Simulation summary

SCAN run on cubic germanium(II) selenide finished: formation energy from the elements = -0.2 eV per atom [experimental value: GeSe (Pnma): formation enthalpy -50.3 kJ/mol (298.15 K)]
r²SCAN run on As3 Nb4 Sb3 Ta2 (space group Cm) finished: formation energy from the elements = -0.4 eV per atom
r²SCAN run on Ge1 In2 Sn1 Te4 (space group P2/m) finished: formation energy from the elements = -0.2 eV per atom
r²SCAN run on Fe5 Pt3 (space group C2/m) (remark: doubtful: it includes the strain energy of another functional's geometry) finished: formation energy from the elements = -0.2 eV per atom
RPA@r²SCAN run on Co2 Ga3 Pt1 (space group P4/mmm) (remark: doubtful: it includes the strain energy of another functional's geometry) finished: formation energy from the elements = -0.3 eV per atom
r²SCAN run on Mg1 O6 Sr2 U1 (space group Fm3̄m) finished: formation energy from the elements = -3.3 eV per atom
vdW-DF-cx run on SrPbSi (space group Pnma) finished: formation energy from the elements = -0.3 eV per atom
BEEF-vdW run on In2 O8 P2 Sn1 (space group P3̄) finished: formation energy from the elements = -1.8 eV per atom
PBEsol run on Ag1 Cl6 K1 Mn1 (space group P312) finished: formation energy from the elements = -1.1 eV per atom
BEEF-vdW run on S1 Se1 V1 (space group Pm) (remark: doubtful: it includes the strain energy of another functional's geometry) finished: formation energy from the elements = -0.8 eV per atom
PBEsol run on ordered Cs₀.₅Rb₀.₅H (space group P4/mmm) finished: formation energy from the elements = -0.2 eV per atom
LDA run on Mg3S2Te (space group P63mc) (remark: doubtful: it includes the strain energy of another functional's geometry) finished: formation energy from the elements = -1.2 eV per atom
AM05 run on Ni1 Pt1 Rh1 (space group P3m1) (remark: doubtful: it includes the strain energy of another functional's geometry) finished: formation energy from the elements = 0.1 eV per atom
optB88-vdW run on Ag1 Ca2 Ga4 Pd3 (space group P4̄m2) (remark: doubtful: it includes the strain energy of another functional's geometry) finished: formation energy from the elements = -0.6 eV per atom
SCAN+rVV10 run on Co3 Si5 W1 (space group I4̄m2) finished: formation energy from the elements = -0.4 eV per atom
PET-OMat-S (machine-learned potential) run on FeCo3B2 (space group Fmm2) finished: formation energy from the elements = -0.3 eV per atom